Computed values

When orthorhombic Ga2Cu3Ni3 (space group Pmmm) (+3% biaxial strain in the (010) plane, other dimensions held) is calculated with PET-OMat-S (machine-learned potential), the strain energy E_s is 20.80 meV/atom and the mean in-plane stress (negative in compression) is 8.748 GPa.
When tetragonal Ga3Co2 (space group P-4c2) (on the lattice of Co2Sn3) is calculated with DFT-PBEsol, the D(E) averaged from about 0.4 eV below to about 0.4 eV above E_F is 1.212 states/eV per atom.
When cubic Ni2FeSb (space group Fm-3m) is calculated with LDA (VWN) (remark: not the ground state), the D(E) averaged from about 0.2 eV below to about 0.2 eV above E_F is 1.260 states/eV per atom, the mean carrier speed at the Fermi energy is 2.357 10⁵ m/s, the spin polarisation of the electronic states near the Fermi level is -63.44 % and the highest spin moment of any atom is 2.643 Bohr magnetons.
When rhombohedral Pt4SrO8 (space group R-3m) is calculated with CHGNet 0.3.0 (machine-learned potential), the elastic stiffness constant C11 is 170.6 GPa, the elastic stiffness constant C12 is 76.46 GPa, the elastic stiffness constant C13 is 36.89 GPa, the elastic stiffness constant C33 is 56.86 GPa and the elastic stiffness constant C44 is -145.0 GPa.